DFT results

Task: estimate the r²SCAN result for Ce3CdAlS7 in #173.
Answer: mean Bader basin volume (Ce) 20.3 Å³, mean Bader basin volume (Cd) 15.2 Å³, mean Bader basin volume (Al) 5.0 Å³ and mean Bader basin volume (S) 27.9 Å³

Q: What does r²SCAN give for Nb2Mn3Pt4 in #12?
A: The volume is 15 Å³ per atom.